Relaxed structures from a DFT study of Sb on Si's site in Si2N2O (Cmc21)

They can include metastable forms and reference structures, such as a clean host or a free molecule. Learned potentials proposed many of the starting structures, and made any amorphous part.

A periodic cell (N64O32SbSi63, charge -1), relaxed in HSE06:
160
Lattice="4.4423 8.2515 -9.7118 -4.4423 -8.2515 -9.7118 -13.327 -2.7505 0" pbc="T T T"
N -1.825 -0.674 -18.712
Si -11.733 -3.56 -16.99
Si -10.352 -0.837 -16.951
Si -7.25 -0.818 -16.975
Si -1.518 -0.798 -17.043
O -13.292 -3.903 -16.687
O -8.794 -1.141 -16.63
N -2.464 -2.051 -16.256
N -1.947 0.689 -16.251
N -11.237 -2.105 -16.187
N -6.324 -2.067 -16.243
N -6.917 0.697 -16.227
Si -10.484 -4.674 -14.569
Si -7.339 -4.667 -14.605
Si -11.73 -1.933 -14.565
Si -5.989 -1.939 -14.563
Si -2.847 -1.919 -14.587
Si -10.453 0.806 -14.56
Si -7.307 0.82 -14.56
Si -1.561 0.833 -14.588
O 0.017 1.149 -14.362
O -8.908 -4.338 -14.347
O -4.421 -1.624 -14.314
O -8.881 1.128 -14.316
N -10.902 -6.169 -13.814
N -11.397 -3.437 -13.789
N -6.394 -3.449 -13.822
N -2.479 -3.424 -13.806
N -10.824 -0.692 -13.791
N -6.914 -0.69 -13.812
N -1.953 -0.668 -13.818
N -6.411 2.077 -13.797
N -2.487 2.07 -13.81
Si -7.431 -6.35 -12.226
Si -10.567 -6.299 -12.142
Si -11.802 -3.565 -12.129
Si -6.015 -3.624 -12.147
Si -2.862 -3.593 -12.135
Si -7.296 -0.853 -12.142
Si -10.442 -0.849 -12.127
Si -1.614 -0.822 -12.145
Si -6.034 1.925 -12.133
Si -2.874 1.929 -12.143
Si 1.582 4.637 -12.143
Si -1.554 4.673 -12.141
O -9.001 -6.495 -11.934
O -13.372 -3.859 -11.894
O -4.435 -3.935 -11.918
O -8.869 -1.174 -11.901
O -4.453 1.64 -11.902
O 0.008 4.322 -11.912
N -15.234 -7.562 -11.364
N -11.396 -7.587 -11.372
N -6.945 -4.869 -11.4
N -11.375 -2.077 -11.365
N -6.378 -2.103 -11.39
N -2.513 -2.079 -11.385
N -10.82 0.652 -11.376
N -6.924 0.655 -11.382
N -1.989 0.673 -11.377
N -6.431 3.417 -11.359
N -2.459 3.423 -11.389
N 1.98 6.116 -11.404
N -10.963 -4.83 -11.348
Sb -5.594 -7.097 -9.918
Si -14.797 -7.412 -9.701
Si -11.707 -7.403 -9.69
Si -10.493 -4.648 -9.709
Si -7.387 -4.647 -9.728
Si -2.868 -1.954 -9.709
Si -11.762 -1.919 -9.697
Si -6.013 -1.947 -9.715
Si -10.452 0.829 -9.705
Si -7.302 0.802 -9.71
Si -1.579 0.808 -9.715
Si -5.951 3.517 -9.707
Si -2.809 3.571 -9.719
Si -1.518 6.344 -9.714
Si 1.647 6.377 -9.729
O -8.941 -4.214 -9.573
Si -15.997 -10.191 -9.522
O -13.254 -6.968 -9.47
O -4.44 -1.639 -9.46
O -8.872 1.125 -9.471
O -0.01 1.145 -9.49
O -4.382 3.847 -9.518
O 0.052 6.671 -9.49
N -2.479 -3.471 -8.966
N -6.412 -3.439 -8.962
N -6.939 -0.707 -8.959
N -1.946 -0.704 -8.964
N -6.353 2.019 -8.956
N -2.469 2.063 -8.955
N -1.901 4.828 -8.966
N 1.971 4.834 -8.962
N -14.959 -8.945 -8.948
N -11.347 -8.922 -8.944
N -10.766 -6.167 -8.931
N -7.096 -6.111 -8.915
N -11.411 -3.422 -8.924
N -10.844 -0.677 -8.938
N -6.763 4.755 -8.905
O -3.984 -7.186 -8.612
Si -7.337 -6.318 -7.261
Si -11.776 -3.568 -7.254
Si -6.026 -3.598 -7.29
Si -2.874 -3.622 -7.302
Si -10.467 -0.829 -7.265
Si -7.317 -0.848 -7.287
Si -1.587 -0.846 -7.287
Si -6.014 1.912 -7.272
Si -2.866 1.925 -7.292
Si -1.534 4.676 -7.293
Si 1.602 4.693 -7.292
Si -10.44 -6.3 -7.245
O -4.45 -3.928 -7.07
O -13.344 -3.909 -7.022
O -8.892 -1.163 -7.042
O -4.436 1.604 -7.039
O 0.032 4.344 -7.045
O -8.894 -6.629 -6.919
N -2.52 -2.104 -6.568
N -1.952 0.671 -6.552
N -2.494 3.448 -6.559
N -15.26 -7.589 -6.522
N -10.847 -4.797 -6.491
N -6.947 -4.81 -6.499
N -11.398 -2.063 -6.493
N -6.39 -2.083 -6.53
N -10.831 0.679 -6.514
N -6.937 0.658 -6.528
N -6.406 3.404 -6.517
Si -2.876 -1.97 -4.897
Si -6.016 -1.93 -4.858
Si -7.327 0.811 -4.861
Si -1.604 0.806 -4.873
Si -10.476 -4.653 -4.814
Si -7.323 -4.67 -4.839
Si -11.791 -1.919 -4.82
Si -10.475 0.812 -4.838
O -8.897 -4.351 -4.576
O -4.44 -1.626 -4.631
O -8.899 1.093 -4.607
O -0.038 1.16 -4.605
N -1.902 -0.758 -4.207
N -2.57 2.059 -4.178
N -2.508 -3.466 -4.113
N -6.398 -3.426 -4.09
N -10.879 -0.679 -4.053
N -6.928 -0.685 -4.094
N -11.397 -3.412 -4.038
Si -1.654 -0.858 -2.506
Si -11.792 -3.549 -2.354
Si -10.468 -0.84 -2.381
Si -7.314 -0.842 -2.422
O -13.384 -3.787 -2.162
O -8.888 -1.183 -2.201
N -2.296 0.537 -1.886
N -6.369 -2.07 -1.668
N -11.385 -2.058 -1.553

A periodic cell (N64O32SbSi63, charge -2, net moment 1 μB), relaxed in HSE06:
160
Lattice="4.4423 8.2515 -9.7118 -4.4423 -8.2515 -9.7118 -13.327 -2.7505 0" pbc="T T T"
N -1.803 -0.715 -18.706
O 0.015 0.428 -17.523
Si -11.994 -3.487 -17.024
Si -10.478 -0.876 -16.992
Si -7.309 -0.828 -17.011
Si -1.324 -0.717 -17.031
O -8.881 -1.135 -16.842
O -13.324 -4.319 -16.449
N -2.499 -1.999 -16.284
N -11.242 -2.132 -16.152
N -6.392 -2.065 -16.238
N -6.984 0.684 -16.243
N -2.09 0.651 -16.165
Si -7.336 -4.664 -14.58
Si -10.48 -4.645 -14.626
Si -11.75 -1.941 -14.556
Si -6.007 -1.929 -14.565
Si -2.857 -1.893 -14.627
Si -10.476 0.805 -14.57
Si -7.33 0.816 -14.567
Si -1.597 0.825 -14.564
O -0.007 1.127 -14.357
O -8.9 -4.33 -14.342
O -4.441 -1.615 -14.32
O -8.902 1.127 -14.32
N -10.831 -6.16 -13.826
N -11.387 -3.437 -13.784
N -6.404 -3.433 -13.808
N -2.486 -3.411 -13.828
N -10.856 -0.679 -13.788
N -6.94 -0.688 -13.811
N -1.968 -0.673 -13.784
N -6.406 2.063 -13.817
N -2.471 2.092 -13.775
Si -10.448 -6.31 -12.158
Si -2.873 -3.58 -12.164
Si -7.296 -6.345 -12.148
Si -11.77 -3.581 -12.133
Si -6.03 -3.598 -12.133
Si -10.465 -0.828 -12.129
Si -7.315 -0.842 -12.139
Si -1.588 -0.832 -12.133
Si -6.009 1.906 -12.147
Si -2.862 1.927 -12.124
Si -1.561 4.682 -12.134
Si 1.584 4.682 -12.14
O -8.882 -6.634 -11.914
O -13.343 -3.889 -11.869
O -4.447 -3.902 -11.92
O -8.89 -1.154 -11.9
O -4.435 1.591 -11.908
O 0.009 4.354 -11.908
N -15.289 -7.59 -11.399
N -11.358 -7.559 -11.386
N -10.865 -4.828 -11.377
N -6.943 -4.835 -11.362
N -11.389 -2.07 -11.372
N -6.398 -2.084 -11.379
N -2.498 -2.085 -11.378
N -10.829 0.682 -11.382
N -6.93 0.663 -11.389
N -1.96 0.675 -11.365
N -6.366 3.407 -11.392
N -2.476 3.435 -11.372
N 1.972 6.185 -11.411
Si -16.169 -10.285 -9.762
Si -14.926 -7.472 -9.72
Si -11.749 -7.427 -9.718
Sb -5.388 -7.188 -9.666
Si -10.49 -4.657 -9.712
Si -7.381 -4.685 -9.683
Si -11.767 -1.913 -9.706
Si -6.029 -1.946 -9.703
Si -2.876 -1.946 -9.711
Si -10.458 0.842 -9.709
Si -7.301 0.815 -9.713
Si -1.583 0.823 -9.7
Si -5.989 3.546 -9.705
Si -2.845 3.589 -9.703
Si -1.515 6.344 -9.714
Si 1.648 6.381 -9.717
O -13.34 -7.176 -9.488
O -8.942 -4.242 -9.524
O -4.45 -1.636 -9.469
O -8.875 1.131 -9.483
O -0.013 1.156 -9.463
O -4.416 3.891 -9.487
O 0.051 6.671 -9.497
N -15.353 -8.97 -8.957
N -11.331 -8.921 -8.959
N -2.494 -3.457 -8.961
N -11.426 -3.427 -8.953
N -10.837 -0.674 -8.96
N -6.941 -0.695 -8.956
N -1.963 -0.691 -8.954
N -6.356 2.033 -8.971
N -6.907 4.754 -8.958
N -1.916 4.835 -8.96
N 1.95 4.831 -8.976
N -10.856 -6.166 -8.946
N -7.158 -6.153 -8.883
N -6.422 -3.44 -8.946
N -2.491 2.075 -8.949
Si -10.502 -6.317 -7.268
Si -11.784 -3.559 -7.28
Si -6.046 -3.598 -7.276
Si -2.885 -3.608 -7.292
Si -10.463 -0.802 -7.287
Si -7.314 -0.82 -7.282
Si -1.599 -0.83 -7.28
Si -2.886 1.935 -7.28
Si -6.033 1.975 -7.275
Si -1.547 4.682 -7.284
Si 1.599 4.752 -7.291
Si -7.39 -6.343 -7.23
O -4.462 -3.908 -7.057
O -13.352 -3.886 -7.033
O -8.891 -1.14 -7.047
O -4.452 1.616 -7.041
O 0.021 4.369 -7.047
O -8.965 -6.617 -6.911
N -6.394 3.477 -6.569
N -15.287 -7.597 -6.533
N -10.873 -4.805 -6.526
N -6.959 -4.815 -6.487
N -11.393 -2.051 -6.539
N -6.399 -2.072 -6.526
N -2.511 -2.093 -6.549
N -10.827 0.708 -6.544
N -6.935 0.687 -6.536
N -1.967 0.681 -6.534
N -2.488 3.444 -6.538
Si -10.463 -4.68 -4.864
Si -11.762 -1.914 -4.864
Si -6.013 -1.917 -4.86
Si -2.867 -1.941 -4.874
Si -7.304 0.848 -4.866
Si -1.586 0.83 -4.859
Si -10.453 0.85 -4.877
Si -7.314 -4.67 -4.829
O -8.895 -4.366 -4.593
O -4.437 -1.616 -4.629
O -8.879 1.125 -4.602
O -0.008 1.155 -4.632
N -1.922 -0.711 -4.155
N -11.377 -3.43 -4.127
N -6.404 -3.411 -4.084
N -2.502 -3.444 -4.111
N -10.832 -0.67 -4.124
N -6.905 -0.659 -4.104
N -2.522 2.078 -4.129
Si -11.722 -3.604 -2.452
Si -10.427 -0.829 -2.462
Si -1.547 -0.83 -2.471
Si -7.276 -0.81 -2.435
O -13.294 -3.927 -2.239
O -8.85 -1.114 -2.217
N -1.878 0.683 -1.816
N -11.269 -2.116 -1.718
N -6.367 -2.058 -1.67

A periodic cell (N64O32SbSi63, charge -3), relaxed in HSE06:
160
Lattice="4.4423 8.2515 -9.7118 -4.4423 -8.2515 -9.7118 -13.327 -2.7505 0" pbc="T T T"
N -1.772 -0.677 -18.686
O -12.811 -2.026 -17.773
Si -11.942 -3.394 -17.078
Si -10.435 -0.872 -17.002
Si -7.277 -0.812 -17.012
Si -1.531 -0.785 -17.007
O -8.836 -1.121 -16.816
O -13.376 -4.032 -16.511
N -2.543 -2.035 -16.259
N -2.026 0.704 -16.257
N -6.358 -2.06 -16.242
N -6.989 0.701 -16.25
N -11.103 -2.161 -16.103
Si -10.507 -4.651 -14.638
Si -7.351 -4.67 -14.586
Si -11.71 -1.949 -14.557
Si -6.014 -1.94 -14.56
Si -2.871 -1.914 -14.586
Si -10.473 0.8 -14.564
Si -7.328 0.816 -14.574
Si -1.565 0.834 -14.619
O -8.92 -4.338 -14.38
O 0.022 1.125 -14.406
O -4.447 -1.632 -14.29
O -8.899 1.119 -14.314
N -10.844 -6.164 -13.83
N -11.391 -3.444 -13.77
N -6.417 -3.441 -13.809
N -2.481 -3.424 -13.816
N -10.856 -0.675 -13.766
N -6.941 -0.693 -13.816
N -1.964 -0.665 -13.816
N -6.406 2.058 -13.823
N -2.44 2.079 -13.794
Si -10.456 -6.309 -12.162
Si -6 1.896 -12.161
Si -7.304 -6.344 -12.146
Si -11.78 -3.587 -12.127
Si -6.041 -3.621 -12.128
Si -2.869 -3.604 -12.146
Si -7.308 -0.854 -12.141
Si -10.46 -0.833 -12.115
Si -1.599 -0.829 -12.149
Si -2.847 1.921 -12.144
Si -1.539 4.682 -12.137
Si 1.608 4.691 -12.129
O -8.892 -6.629 -11.947
O -13.358 -3.879 -11.882
O -4.449 -3.926 -11.929
O -8.883 -1.156 -11.896
O -4.42 1.582 -11.94
O 0.032 4.365 -11.899
N -15.257 -7.586 -11.393
N -11.328 -7.568 -11.377
N -10.916 -4.852 -11.369
N -6.976 -4.834 -11.365
N -11.389 -2.075 -11.362
N -6.386 -2.095 -11.385
N -2.509 -2.085 -11.389
N -6.912 0.648 -11.394
N -10.816 0.681 -11.367
N -1.963 0.668 -11.369
N -6.344 3.386 -11.406
N -2.445 3.423 -11.383
N 2.011 6.19 -11.4
Si -14.858 -7.48 -9.716
Si -11.693 -7.397 -9.706
Sb -5.354 -7.051 -9.725
Si -7.513 -4.658 -9.684
Si -10.481 -4.616 -9.72
O -9.007 -3.96 -9.716
Si -6.029 -1.982 -9.704
Si -2.866 -1.963 -9.712
Si -11.773 -1.913 -9.697
Si -10.438 0.839 -9.699
Si -7.276 0.795 -9.717
Si -1.584 0.815 -9.704
Si -5.956 3.52 -9.73
Si -2.817 3.582 -9.715
Si -1.483 6.352 -9.716
Si 1.697 6.408 -9.712
Si -16.277 -10.282 -9.619
O -13.279 -7.105 -9.494
O -4.446 -1.675 -9.465
O -8.853 1.113 -9.476
O -0.019 1.172 -9.473
O -4.383 3.865 -9.507
O 0.088 6.66 -9.493
N -15.221 -8.972 -8.977
N -11.287 -8.905 -8.956
N -6.446 -3.468 -8.95
N -2.458 -3.464 -8.965
N -6.932 -0.718 -8.962
N -1.96 -0.696 -8.956
N -6.32 2.002 -8.984
N -6.855 4.699 -8.981
N -1.898 4.837 -8.967
N 1.986 4.843 -8.961
N -10.78 -6.14 -8.926
N -7.708 -6.063 -8.863
N -11.47 -3.43 -8.942
N -10.841 -0.672 -8.948
N -2.482 2.069 -8.949
Si -7.495 -6.309 -7.266
Si -11.788 -3.562 -7.266
Si -6.045 -3.619 -7.291
Si -2.873 -3.62 -7.301
Si -10.46 -0.816 -7.277
Si -7.305 -0.839 -7.288
Si -1.601 -0.833 -7.276
Si -2.891 1.937 -7.282
Si -6.05 1.975 -7.281
Si -1.547 4.68 -7.289
Si 1.589 4.707 -7.295
Si -10.451 -6.31 -7.235
O -4.454 -3.904 -7.078
O 0.019 4.333 -7.059
O -13.357 -3.886 -7.006
O -8.886 -1.149 -7.048
O -4.46 1.645 -7.031
O -8.984 -6.672 -6.654
N -2.509 -2.1 -6.551
N -6.482 3.451 -6.564
N -15.282 -7.602 -6.524
N -10.849 -4.789 -6.52
N -6.944 -4.825 -6.485
N -11.393 -2.052 -6.526
N -6.392 -2.087 -6.53
N -10.823 0.697 -6.529
N -6.93 0.669 -6.542
N -1.976 0.68 -6.536
N -2.49 3.449 -6.545
Si -10.448 -4.677 -4.851
Si -6.003 -1.926 -4.866
Si -2.856 -1.945 -4.875
Si -10.45 0.826 -4.854
Si -7.298 0.835 -4.872
Si -1.588 0.828 -4.856
Si -7.297 -4.678 -4.835
Si -11.756 -1.923 -4.843
O -8.876 -4.376 -4.572
O -4.428 -1.621 -4.632
O -8.875 1.12 -4.617
O -0.007 1.153 -4.637
N -1.912 -0.717 -4.161
N -11.357 -3.43 -4.111
N -6.385 -3.418 -4.084
N -2.49 -3.443 -4.101
N -10.829 -0.68 -4.098
N -6.894 -0.666 -4.105
N -2.528 2.078 -4.137
Si -1.511 -0.82 -2.473
Si -11.692 -3.581 -2.417
Si -10.427 -0.865 -2.417
Si -7.262 -0.811 -2.429
O -13.269 -3.947 -2.27
O -8.83 -1.106 -2.22
N -1.875 0.686 -1.843
N -11.236 -2.134 -1.663
N -6.343 -2.06 -1.669
